Formula, Case, Theory, Remark, Base-10 logarithm of the forward reaction rate constant in s⁻¹ at 200 °C, Base-10 logarithm of the forward reaction rate constant in s⁻¹ at 300 °C, Base-10 logarithm of the forward reaction rate constant in s⁻¹ at 400 °C, log10 of the reverse reaction rate per site in s⁻¹ at unit coverages and 300 °C, "log10 of the reactive sticking coefficient at 300 °C, neglecting site blocking by the layer"
the reaction CH3OH* → CH3* + OH* on Rh(211) precovered with 1.7 (Cp) per nm², 1.78 nm² cell, harmonic transition-state theory on optB88-vdW//rev-vdW-DF2, "the same calculation in rev-vdW-DF2 missed its lab check on clean surfaces' barriers; the layer rearranges into a higher form than its reference, and a lower one may exist; the search may have missed a lower arrangement of the layer", -3.4, -0.5, 1.6, -9.1, -10.5